Computed values

1. Pt3Ag3Au in P63/m: DFT-r2SCAN width of hyperbolic range 0.00 eV, mean interband ε2 from 800 to 2500 nm 52
2. SrZr4Se8 in R-3m: r2SCAN+rVV10 width of hyperbolic range 0.72 eV, mean interband ε2 from 800 to 2500 nm 0.41